DFT results

LAK on r2SCAN geometries run on amorphous phase of InGaZnO4 (3 K/ps quench), O atom (bonded to 2 In, 1 Ga and 1 Zn; 2.95 Å from the defect) at an O vacancy holding one H (charge -1; as H on metal; the missing O was bonded to 3 In; nearest metals In at 1.6 Å, In at 2.1 Å, In at 2.2 Å, Ga at 2.9 Å and Ga at 3.5 Å) (remark: such values missed their lab check; a learned potential made the glass; metals trap two of the electrons, and in HSE06 such forms are almost never as stable as charge +1) finished: quadrupole coupling C_Q of ¹⁷O = -1.89 MHz